Simulation summary

scission of surface-bound CCCHCO into surface-bound CHCC and CO on Rh(100) by harmonic transition-state theory on r²SCAN+rVV10//rev-vdW-DF2 (remark: the same calculation in rev-vdW-DF2 missed its lab check on barriers) → lg(k_fwd/s⁻¹) at 200 °C 8.0, lg(k_fwd/s⁻¹) at 300 °C 8.9, lg(k_fwd/s⁻¹) at 400 °C 9.5, log₁₀(k_−1/s⁻¹), reverse step, per site with θ = 1 for each reacting adsorbate, T = 300 °C 3.6
CCHCHCHCHC* dissociation to CCHCHCHCC* + H* at the (100) surface of iridium by harmonic transition-state theory on optB88-vdW//rev-vdW-DF2 (remark: the same calculation in rev-vdW-DF2 missed its lab check on barriers) → lg(k_fwd/s⁻¹) at 200 °C 8.5, lg(k_fwd/s⁻¹) at 300 °C 9.3, lg(k_fwd/s⁻¹) at 400 °C 9.9, log₁₀(k_−1/s⁻¹), reverse step, per site with θ = 1 for each reacting adsorbate, T = 300 °C 5.5
the reaction RuCl2(CO)3* → RuCl2(CO)2* + CO* on Ru(0001) precovered with 3.9 Cl per nm², 1.02 nm² cell by harmonic transition-state theory on rev-vdW-DF2 (remark: this method missed its lab check on clean surfaces' barriers; the layer rearranges into a higher form than its reference, and a lower one may exist; the saddle has no imaginary mode on a rigid slab; may be too fast, as any rise to the separated fragments isn't counted) → lg(k_fwd/s⁻¹) at 200 °C 10.7, lg(k_fwd/s⁻¹) at 300 °C 10.9, lg(k_fwd/s⁻¹) at 400 °C 11.0
transfer of a N(CH3)2 ligand from adsorbed Mo((CH3)3CN)2(N(CH3)2)2 to the Mo(321) surface, giving Mo((CH3)3CN)2(N(CH3)2)* + N(CH3)2*, with 7.8 H atoms per nm² already adsorbed, supercell area of 1.67 nm² by harmonic transition-state theory on RPBE//rev-vdW-DF2 (remark: the barrier may be far too high, as the path may not begin at the reactant's lowest pose; the saddle has no imaginary mode on a rigid slab; may be too fast, as any rise to the separated fragments isn't counted; the reactant is unbound in this method, so this means little) → lg(k_fwd/s⁻¹) at 200 °C 3.7, lg(k_fwd/s⁻¹) at 300 °C 5.1, lg(k_fwd/s⁻¹) at 400 °C 6.0